Crystal, Theory, Remark, Result
"Fm-3m TaN(100) on P63/mmc BN(0001), fit 2", r2SCAN+rVV10, this method failed a lab check: work of separation, ideal work of separation 0.511 J/m^2
Pm-3m Ti3AlN(110) on P2/c ZnWO4(110), r2SCAN+rVV10, -, shortest interatomic distance across the interface 1.98 Å; interface dipole potential -2.25 eV